O-vacancy defect near the interface of an amorphous Al2O3 film on amorphous In3GaZn2O8, 5.2 Å from interface 2 in a-In3GaZn2O8, coordinated by 2 In and 2 Zn / HISS (remark: one site in one model; the glass itself may hold the carrier; a lower structure may be missing; the same calculation in HSE06 missed its lab check) / +2/0 CTL referenced to the VBM of amorphous In3GaZn2O8 3.02 eV
V_O–2H complex near the interface of a-HfO2 on a-In3GaZn2O8, 0.5 Å from interface 2 on the amorphous In3GaZn2O8 side / r2SCAN (remark: one site in one model; one charge is only metastable; the same calculation in HSE06 missed its lab check) / +2/0 CTL referenced to the VBM of amorphous In3GaZn2O8 2.24 eV